DFT results

OH-terminated amorphous InGaZnO4 (6.9 OH nm⁻²), reaction Ru(dmbd)(CO)3 → Ru(dmbd)(CO)2* + CO (Ru(dmbd)(CO)3 = tricarbonyl(2,3-dimethylbutadiene)ruthenium), A = 1.16 nm², P = 10 Pa by transition-state theory on rev-vdW-DF2//r2SCAN+rVV10 (remark: this method missed its lab check on sticking probabilities; one patch of a glass that a learned potential made; the slab has a lower form) -> log10 of the net turnover frequency in s⁻¹ at 150 °C, neglecting competing reactions -10.7, log10 of the net turnover frequency in s⁻¹ at 250 °C, neglecting competing reactions -8.9, log10 of the net turnover frequency in s⁻¹ at 350 °C, neglecting competing reactions -7.7, log10 of the net turnover frequency in s⁻¹ at 450 °C, neglecting competing reactions -6.8
clean Cu(111), reaction C8H18O3P* → C8H17* + HO3P* at a full inhibitor layer of octylphosphonic acid (bound by OctPO3H2 → PC8H18O3* + ½ H2; 5.4 per nm²), in-plane cell area 1.48 nm² by transition-state theory on optB88-vdW//r2SCAN+rVV10 (remark: r2SCAN+rVV10 missed its lab check on layers' densities and losses; a higher saddle may lie on the way; a surface atom is also pulled from its site; an unconfirmed saddle; faster ways of decomposing weren't searched; other bonds change too; the product can fall back, so it assumes a further step that takes 1 s; the products may lie far above their lowest places; with estimated vibrations) -> log10 of the net turnover frequency in s⁻¹ at 150 °C, neglecting competing reactions -27.4, log10 of the net turnover frequency in s⁻¹ at 250 °C, neglecting competing reactions -22.2, log10 of the net turnover frequency in s⁻¹ at 350 °C, neglecting competing reactions -18.7, log10 of the net turnover frequency in s⁻¹ at 450 °C, neglecting competing reactions -16.1
bare TiN(100), reaction RuCpEt(CO)2 → Ru(C5H5)(CO)2* + Et* (RuCpEt(CO)2 = dicarbonyl(cyclopentadienyl)(ethyl)ruthenium) at a full inhibitor layer of bis(dimethylamino)dimethylsilane (bound by SiMe2(NMe2)2 → SiC4H12N* + C2H6N*; 1.1 per nm²), less one molecule per cell,, 1.78 nm² cell by optB88-vdW//r2SCAN+rVV10 (remark: not checked against measurements; its electronic state is in doubt) -> ΔETS (vs. separated reactants) -0.35 eV, barrier height measured from the adsorbed state 0.73 eV, inhibitor-induced shift in transition-state energy (inhibited minus uninhibited surface, each at its best site) -0.06 eV
Cu2O(100) with 5.6 bridging OH per nm² (a model of copper's native oxide), reaction O-H* + MoO2(acac)2 → O-MoO(OH)(acac)2* (MoO2(acac)2 = bis(acetylacetonato)dioxomolybdenum), 1.43 nm² cell, gas at 10 Pa by transition-state theory on r2SCAN+rVV10 (remark: this method missed its lab check on sticking probabilities; a higher saddle may lie on the way; an unconfirmed saddle; crowded by its periodic images; from a constrained structure, not a true saddle; the product can fall back, so it assumes a further step that takes 1 s; with estimated vibrations) -> log10 of the net turnover frequency in s⁻¹ at 150 °C, neglecting competing reactions -1.8, log10 of the net turnover frequency in s⁻¹ at 250 °C, neglecting competing reactions -2.5, log10 of the net turnover frequency in s⁻¹ at 350 °C, neglecting competing reactions -4.7, log10 of the net turnover frequency in s⁻¹ at 450 °C, neglecting competing reactions -6.4
bare W(110), reaction C8H20NSi* → CH2* + C7H18NSi* at a full inhibitor layer of (tert-butyl)(dimethylamino)dimethylsilane (bound by SiMe2(tBu)(NMe2) → SiC8H20N* + ½ H2; 2.0 per nm²), 1.48 nm² cell by r2SCAN+rVV10 (remark: this method missed its lab check on layers' densities and losses) -> ΔE‡ 0.39 eV
1 ML H(fcc)/Ru(0001), reaction Hf(NEtMe)4 → Hf(NEtMe)3* + NEtMe* (Hf(NEtMe)4 = tetrakis(ethylmethylamido)hafnium), in-plane cell area 1.01 nm² by rev-vdW-DF2//r2SCAN+rVV10 (remark: not checked against measurements) -> ΔE_rxn (separated reactants → adsorbed products, surface annealed) -0.44 eV
OH-terminated amorphous SiO2 (4.1 OH nm⁻²), HfCl4 adsorbed on a full inhibitor layer of benzoic acid (bound by PhCOOH + OH* → C7H5O2* + H2O; 3.4 per nm²), less one molecule per cell,, in-plane cell area 1.45 nm² by r2SCAN+rVV10 (remark: not checked against measurements; one patch of a glass that a learned potential made; the slab has a lower form) -> molecular adsorption energy (negative if bound) -1.61 eV
clean Ir(111), HfCl4 adsorbed on a full inhibitor layer of butanethiol (bound by BuSH → C4H9S* + ½ H2; 5.7 per nm²), less one molecule per cell,, A = 1.59 nm², P = 10 Pa by transition-state theory on optB88-vdW//r2SCAN+rVV10 (remark: not checked against measurements; with estimated vibrations) -> log10 of the equilibrium fractional coverage by the intact molecule at 250 °C, ignoring reactions -5.9
β-Si3N4(0001) with 6.0 OH and 6.0 NH per nm², carrying the product of O-H* + Ru(PhEt)(Et-chd) → O-Ru(PhEt)(Et-chd·H)*, reaction Ru(PhEt)(Et-chd·H)* + H2 → Ru(Et-chd·H)(H2)* + PhEt (with further changes of bonds), A = 1.50 nm², P = 10 Pa by transition-state theory on ωB97M-V//r2SCAN+rVV10 (remark: not checked against measurements; a lower path may exist; from a constrained structure, not a true saddle; other bonds change too; the ligand could probably leave far faster unaided; the slab has a lower form; with estimated vibrations) -> log10 of the net turnover frequency in s⁻¹ at 150 °C, neglecting competing reactions -10.7, log10 of the net turnover frequency in s⁻¹ at 250 °C, neglecting competing reactions -8.1, log10 of the net turnover frequency in s⁻¹ at 350 °C, neglecting competing reactions -6.3, log10 of the net turnover frequency in s⁻¹ at 450 °C, neglecting competing reactions -5.0
Si0.5Ge0.5(100)-(2×1), with one H on each dimer atom, reaction Si-H* + HfCp(NMe2)3 → Si-NMe2* + HfH(C5H5)(NMe2)2 (HfCp(NMe2)3 = (cyclopentadienyl)tris(dimethylamido)hafnium), 1.22 nm² cell by optB88-vdW//r2SCAN+rVV10 (remark: r2SCAN+rVV10 missed its lab check on barriers; one random arrangement of the alloy) -> barrier height measured from the adsorbed state 0.89 eV, ΔETS (vs. separated reactants) 0.02 eV
OH-terminated amorphous HfO2 (6.7 OH nm⁻²), reaction MoO2Cl2 → MoO2Cl* + Cl* at a full inhibitor layer of acetylacetone (enol) (bound by Hacac + OH* → C5H7O2* + H2O; 3.3 per nm²), less one molecule per cell,, A = 1.19 nm², P = 10 Pa by transition-state theory on HSE06-D3(BJ)//r2SCAN+rVV10 (remark: not checked against measurements; from a constrained structure, not a true saddle; one patch of a glass that a learned potential made; the inhibitors move aside, over an unknown barrier; the product can fall back, so it assumes a further step that takes 1 s; the top may be a constrained point on the way into the layer; the top of the way in, as none of the reaction's own was located; with estimated vibrations) -> log10 of the net turnover frequency in s⁻¹ at 250 °C, neglecting competing reactions -0.3
bare NiSi(010), in the setting Pnma, whose b is the shortest axis, reaction [C4H9S]* + Ru(EtCp)2 → EtCp* + [C4H9S]Ru(EtCp) (Ru(EtCp)2 = bis(ethylcyclopentadienyl)ruthenium) at a full inhibitor layer of butanethiol (bound by BuSH → C4H9S* + H*; 4.4 per nm²), 1.13 nm² cell, gas at 10 Pa by transition-state theory on r2SCAN+rVV10 (remark: not checked against measurements; from a constrained structure, not a true saddle; the slab has a lower form; with estimated vibrations) -> log₁₀ of the Arrhenius prefactor for the surface reaction starting from the adsorbed state, in s⁻¹, at 250 °C 13.0, log10 k_fwd (k_fwd in s⁻¹, adsorbed reactant) at 250 °C -39.8